DFT results

Formula, Symmetry, Case, Theory, Remark, Density of states within about 0.2 eV of the Fermi level [states/eV per atom]
Fe5Mn2, R-3m, +1.5% [0001] uniaxial strain, DFT (r2SCAN), doubtful, 1.704